DFT results

Within PBE (216 sites) and PyCCE, the NV⁻ center in diamond with Si at the back site under (+0.5, +0.5, 0)% strain (0.5% ¹³C, 1.5% ²⁹Si) is found to have an isotropic part of the ¹³C hyperfine tensor at C1 of 126 MHz, a number of nuclear memory qubits per defect of 0.184, an inhomogeneous spin coherence time of 3.83 µs and a spin-echo coherence time of 1.95 ms.